(001)-oriented IrCo8 surface (I4/mmm), slab thickness = 7.0 Å by BEEF-vdW -> net spin moment 1.65 μB/atom
(110)-oriented CrFe2Al surface (P4/mmm), slab thickness = 3.9 Å by r²SCAN+SOC (remark: doubtful) -> net spin moment 0.49 μB/atom
DyRuAsO (P4/nmm) by LDA+U -> net spin moment 1.25 μB/atom
HfVSnS6 (Cm), two-dimensional structure, 1-layer-thick film by HSE06+D3(BJ) -> net spin moment 0.11 μB/atom
Co, (0001) film, about 10 Å thick by MS1 -> net spin moment 1.77 μB/atom
Pd3Ni4 (R3m), (11-20) surface, 5.2 Å film by GGA-PBEsol -> net spin moment 0.58 μB/atom
(10-10)-oriented K2AgNiBr6 surface (R-3), slab thickness = 6.3 Å by DFT-LDA -> net spin moment 0.22 μB/atom
HfCoNiIn (F-43m) by r²SCAN+rVV10 -> net spin moment 0.49 μB/atom
(11-20)-oriented RhCo3Ni2 surface (P3m1), slab thickness = 6.3 Å by HSE -> net spin moment 1.46 μB/atom
(100)-oriented MnFe2Ni3 surface (P4/nmm), slab thickness = 10.4 Å by HSE -> net spin moment 2.05 μB/atom
plutonium monobismuthide (Fm-3m) by DFT-LDA (remark: not the ground state) -> net spin moment 2.53 μB/atom
Co8Mn3AlGa4 (Pm-3m) by GGA-PBEsol -> net spin moment 0.77 μB/atom
(100)-oriented CaIrCoSi2 surface (I-4m2), slab thickness = 4.0 Å by PBEsol+SOC -> net spin moment 0.10 μB/atom
NaNpCO5 (Pmn2_1) by HSE -> net spin moment 0.25 μB/atom
Y2RuCo, (110)-oriented film, ~7 Å thick, outermost Co replaced by Fe by GGA-PBEsol -> net spin moment 0.47 μB/atom
CuSnO3 (Pmma) by r²SCAN+D3(BJ) -> net spin moment 0.20 μB/atom
VIr2Te6 (C2/m) by N12 -> net spin moment 0.16 μB/atom
Y3MnAl3SiGe (P-6) by TM -> net spin moment 0.21 μB/atom
IrCo4 (I4/mmm) by DFT-LDA -> net spin moment 1.08 μB/atom
Fe3InSn2 (Cmmm) by r²SCAN+rVV10 (remark: not the ground state) -> net spin moment 1.11 μB/atom
Cs2NpBr6 (Fm-3m) by GGA-PBEsol -> net spin moment 0.33 μB/atom
MnCr2TaO8 (Cmmm) by GGA-PBEsol (remark: not the ground state) -> net spin moment 0.66 μB/atom
Co3TlInO8 (Cm) by r²SCAN -> net spin moment 0.08 μB/atom
HfFe4Ge2 (P4_2/mnm) by HSE12s -> net spin moment 1.67 μB/atom